{"formula": "In4GaP4Sb", "sg": "R3m", "xc": "SevenNet-l3i5 (machine-learned potential)", "arithmetic mean of the Voigt and Reuss shear moduli [GPa]": 27.81, "Young's modulus E in the Hill approximation [GPa]": 71.44, "stiffness matrix element C11 [GPa]": 94.83, "stiffness matrix element C12 [GPa]": 35.87, "stiffness matrix element C13 [GPa]": 32.37, "stiffness matrix element C33 [GPa]": 106.7}
{"formula": "niobium cobalt silicide (NbCoSi)", "sg": "F-43m", "xc": "PET-OMAD-S (machine-learned potential)", "arithmetic mean of the Voigt and Reuss shear moduli [GPa]": 107.7, "Young's modulus E in the Hill approximation [GPa]": 274.6, "stiffness matrix element C11 [GPa]": 359.1, "stiffness matrix element C12 [GPa]": 124.7, "stiffness matrix element C44 [GPa]": 101.8, "Voigt-Reuss-Hill Poisson ratio ν_VRH": 0.274}